When CrMoRu6Al4 [Amm2, orthorhombic] is calculated with GGA-PBEsol, the electronic DOS in a window of about ±0.4 eV centered on the Fermi energy is 0.498 states/eV per atom, the DOS spin polarization near EF is 32.44 %, the maximum local spin moment is 1.364 Bohr magnetons and the energy relative to the composition-weighted average of CrRu3Al2 and MoRu3Al2 in their Cmmm forms is -3.768 meV/atom. When a neutral vacancy on the Au sublattice (V_{Au}) (8-fold site) in Sc6Au5Ga [C2/m, monoclinic] (36-atom host supercell) is calculated with r²SCAN, the electronic DOS in a window of about ±0.4 eV centered on the Fermi energy is 0.647 states/eV per atom. We ran SCAN on La substituting for Hf in 1T-HfTe2 [P-3m1] (1 in 9) and found that its electronic DOS in a window of about ±0.4 eV centered on the Fermi energy is 0.203 states/eV per atom. We ran GGA-PBEsol on neutral Sc on the Pd site (Sc_{Pd}) in Sc4PdNi2Ag [R-3m, rhombohedral] (32-atom host supercell) and found that its electronic DOS in a window of about ±0.4 eV centered on the Fermi energy is 0.853 states/eV per atom.